SevenNet-0 (machine-learned potential) gives GeSi3 in No. 160 an atomic volume of 21.1 Å3/atom. vdW-DF-cx predicts that W2Mo2SeTe7 in No. 156 has an orientationally averaged effective hole mass (harmonic average) of 1.297 m₀.